PBE0 run on half-Heusler TaFeSb finished: calculated direct gap Eg,dir = 3.184 eV
DFT-PBEsol run on Al2NP (space group P3m1) finished: ρ_calc = 2.746 g/cm3, ⟨dNN⟩ = 2.051 angstrom, unit cell dimension a = 3.484 angstrom, lattice parameter c = 17.08 angstrom
DFT-r2SCAN run on W3MoO12 (space group Pmm2), +1.5% uniaxial strain along [010] finished: strain energy per atom = 2.227 meV atom⁻¹, uniaxial stress σ (positive in tension) = 3.440 GPa
r2SCAN+rVV10 run on ScNb2VB4 (space group P1, triclinic), P1 order with 59% unlike pairs finished: atomic volume = 11 Å³/atom
PET-OMat-S (machine-learned potential) run on AlInPAs (space group R3m, rhombohedral), +0.8% biaxial strain in the (11-20) plane finished: atomic volume = 25 Å³/atom
DFT-PBE run on Pb3CdSeTe3 (space group Pmmm, orthorhombic), -3.6% uniaxial strain along [010] finished: atomic volume = 32 Å³/atom
PBE0@PBE run on BiSbSe3, sheet, +1.2% biaxial strain in its plane finished: ionization potential (IP) = 6.2 eV
MACE-MPA-0 (machine-learned potential) run on Ru2GeSi (space group P21), +1.5% uniaxial strain along [100] finished: atomic volume = 14 Å³/atom
DFT-PBE run on PbBrI (space group F-43m, cubic), at 4 GPa finished: atomic volume = 34 Å³/atom
DFT-PBE run on PbGeTi2O6 (space group I4mm), -2% biaxial strain in the (001) plane finished: calculated direct gap Eg,dir = 2.622 eV
DFT-PBE run on TaPbSe2 (space group P-6m2, hexagonal), +4.5% shear strain between [0001] and [1-100] finished: N(E) within ~0.2 eV of EF = 0.445 states/eV per atom, avg. Fermi velocity vF = 4.901 10⁵ m/s, strain energy per atom = 1.098 meV atom⁻¹, σ_shear = 0.310 GPa
PBE+D3(BJ) run on Au2In3Sn (space group R3m, rhombohedral), +1% uniaxial strain along [1-100] finished: N(E) within ~0.2 eV of EF = 0.356 states/eV per atom